{"compound": "Cu3CdTh8", "space_group": "P422, #89", "method": "r2SCAN meta-GGA", "remark": "doubtful: the k-mesh, or the interpolation on it, may be too coarse", "lattice constant a [Å]": 7.504, "lattice constant c [Å]": 5.643}
{"compound": "In3GaSe4", "space_group": "P3m1", "system": "neutral In vacancy (site 3 of 3), 32-atom cell", "method": "PBE+D3(BJ)", "mean outward shift of the defect site's first shell of neighbours [Å]": -0.761, "largest shift of a host atom [Å]": 1.347}
{"compound": "hcp platinum", "system": "Pd substitutional (PdPt), 1 in 36", "method": "r2SCAN meta-GGA", "remark": "doubtful", "density of states within about 0.4 eV of the Fermi level [states/eV per atom]": 1.496}
{"compound": "SnZn2GeO6", "space_group": "R3, #146", "method": "PBE+D3", "remark": "doubtful: it includes the strain energy of another functional's geometry", "energy of mixing from ZnSnO3 and ZnGeO3 in the R-3 structure [meV/atom]": 8.785}
{"compound": "zinc-blende AlP", "space_group": "F-43m", "system": "(110) surface, 7.8 Å film", "method": "RPBE+D3", "electron affinity [eV]": 4.2}
{"compound": "Bi3SbSe3Te3", "space_group": "Cm, #8", "system": "ultrathin sheet, 2 layers", "method": "PBE+D3(BJ)", "cleavage energy [J/m²]": 0.4}
{"compound": "AgAuNi2 (010)", "space_group": "C2/m, #12", "system": "6.9 Å film", "method": "DFT-LDA", "density of states within about 0.2 eV of the Fermi level [states/eV per atom]": 1.287, "spin polarisation near the Fermi level [%]": -67.75, "largest spin moment on one atom [μB]": 0.634}
{"compound": "CuTe2Cl", "space_group": "P21/c, #14", "method": "DFT-LDA", "mean electron mass [electron masses]": 0.59}
{"compound": "ScGaZnO4", "space_group": "R3m", "system": "Pb substituting for Sc, 1 in 4", "method": "DFT (PBEsol)", "lattice constant a [Å]": 3.318, "lattice constant c [Å]": 25.61, "mean distance from the doped site to its 6 nearest neighbours [Å]": 2.317, "change in volume per atom [%]": 3.153}
{"compound": "WS2", "system": "neutral W vacancy in a sheet, 36-atom cell", "method": "HSEsol", "calculated widest gap near the Fermi level [eV]": 0.969, "calculated gap between filled and empty levels [eV]": 0.756}
{"compound": "Pt6Si2Ge", "space_group": "P-6, #174", "method": "PET-OMat-S (machine-learned potential)", "bulk modulus [GPa]": 193}
{"compound": "Mg2STe", "space_group": "P3m1", "method": "PET-MAD-S 1.6 (machine-learned potential)", "volume [Å³ per atom]": 28}
{"compound": "Mo2NbCN2 (11-20)", "space_group": "P3m1, #156", "system": "5.8 Å film", "method": "r2SCAN meta-GGA", "remark": "doubtful: it includes the strain energy of another functional's geometry", "surface energy [J/m²]": 2.8}
{"compound": "Sr3AlN3", "space_group": "P63/m", "system": "(0001) surface, 13.3 Å film", "method": "DFT (PBEsol)", "electron affinity [eV]": 2.9}
{"compound": "dipotassium hexachlorotungstate (K2WCl6)", "space_group": "Fm-3m, #225", "method": "MS2", "density of states within about 0.4 eV of the Fermi level [states/eV per atom]": 0.811}
{"compound": "SnHfSe4", "system": "ultrathin sheet", "method": "DFT (PBE)", "work function [eV]": 6.1}
{"compound": "Bi3Na4SbSe8", "space_group": "R-3m, #166", "method": "PBE+rVV10L", "calculated band gap [eV]": 1.1}
{"compound": "MoRuNi", "space_group": "C2/m", "method": "DFT (PBEsol)", "volume [Å³ per atom]": 13}
{"compound": "Y2Pt2BiSb", "space_group": "R3m", "method": "mBJ", "calculated gap between filled and empty levels [eV]": 0.000}
{"compound": "Zn2BeS2Se (010)", "space_group": "Imm2, #44", "system": "22.2 Å film", "method": "r2SCAN meta-GGA", "surface energy [J/m²]": 0.6}
{"compound": "MnP-type NiSi", "space_group": "Pnma", "system": "(001) surface, 11.0 Å film", "method": "DFT (PBE)", "remark": "doubtful: it includes the strain energy of another functional's geometry", "surface energy [J/m²]": 1.9}
{"compound": "rutile magnesium difluoride", "space_group": "P42/mnm, #136", "system": "Sb incorporated on the Mg sublattice (SbMg), 1 in 8", "method": "DFT (PBEsol)", "lattice constant a [Å]": 4.696, "lattice constant c [Å]": 3.200, "mean distance from the doped site to its 6 nearest neighbours [Å]": 2.311, "change in volume per atom [%]": 7.935}
{"compound": "ferric oxychloride (FeOCl)", "space_group": "Pmmn, #59", "system": "ultrathin sheet, 2 layers", "method": "r2SCAN meta-GGA", "remark": "not the ground state", "electron affinity [eV]": 6.4}
{"compound": "ReMoS2Se2", "space_group": "Cm, #8", "system": "ultrathin sheet, 2 layers", "method": "optB88-vdW", "remark": "doubtful", "work function [eV]": 4.7}